Computed values

SrH₂PbO₂Br₂ (010) surface (Cm, monoclinic), thickness t = 8.1 Å by TM (remark: doubtful: it includes the strain energy of another functional's geometry) => surface energy γ 0.5 J m-2
Pd₄Au₄Ag (100) surface (I4/mmm, tetragonal), thickness t = 16.9 Å by r²SCAN+SOC (remark: doubtful: it includes the strain energy of another functional's geometry) => surface energy γ 1.5 J m-2
ordered In₀.₅Ga₀.₅P₀.₂₅Sb₀.₇₅ (11-20) surface (P3m1, trigonal), thickness t = 6.5 Å by r²SCAN+D3(BJ)-ATM => surface energy γ 0.6 J m-2
RbLiZnO₂ (110) surface (C2/m, monoclinic), thickness t = 12.7 Å by r2SCAN => surface energy γ 0.9 J m-2